Simulation summary

A C atom (in C13H17O4Zr; bonded to 3 H and O) of the adsorbed product of the step O-Zr(MeCp)2(OMe)* + O3 → O-Zr(MeCp)(OMe)(MeCpO3)* (earlier: Zr(MeCp)2Me(OMe) binds at O-H and loses Me as CH4) on α-cristobalite SiO2(101) with 4.9 single silanols per nm² (coverage 0.61 per nm²) was studied in r²SCAN ΔSCF on r²SCAN+rVV10 geometries (remark: its lab check passed, but had no case like this; the product may have lower forms), where its C 1s core-level binding energy (CLBE, from the surface's pre-adsorption vacuum level, aligned to one measured peak) equals 292.37 eV.